Calculated properties

Task: estimate the PET-OMat-S (machine-learned potential) result for VFeMo6B8 [Cm, #8].
Answer: bulk modulus 286 GPa